First-principles data

compound  symmetry  system  functional  surface energy σ [J m-2]
ErHf3Ru4(100) surface  No. 229  -  r2SCAN  2.53
patrónite (vanadium tetrasulfide)  -  (031) facet  r2SCAN  0.05